Calculations on a polycrystalline fcc Cu interconnect line with a 1 nm nonconducting liner (trench aspect ratio (depth:width) of 2, 295 K, walls fully diffuse, grain size = linewidth) with PBEsol + a Boltzmann-Landauer line model (remark: not checked against measurements; some of the line model's inputs missed their lab checks; the grain boundaries' resistance may not be converged; the grain boundaries' resistance may depend on the cell) yield a resistance per length (8 nm wide trench) of 1330 Ω/μm, a resistance per length (10 nm wide trench) of 625 Ω/μm, a resistance per length (15 nm wide trench) of 174 Ω/μm, a resistance per length (20 nm wide trench) of 74.2 Ω/μm, a resistance per length (50 nm wide trench) of 6.20 Ω/μm and a resistance per length (12 nm wide trench) of 347 Ω/μm.

Calculations on a polycrystalline hcp Ru interconnect line with a 0.5 nm nonconducting liner (trench aspect ratio (depth:width) of 2, 295 K, walls fully diffuse, grain size = linewidth) with LAK + a Boltzmann-Landauer line model (remark: not checked against measurements; some of the line model's inputs missed their lab checks; the functionals differ widely on the bulk resistivity; the grain boundaries' resistance may not be converged) yield a resistance per length (8 nm wide trench) of 2200 Ω/μm, a resistance per length (10 nm wide trench) of 1160 Ω/μm, a resistance per length (15 nm wide trench) of 389 Ω/μm, a resistance per length (20 nm wide trench) of 187 Ω/μm and a resistance per length (50 nm wide trench) of 21.5 Ω/μm.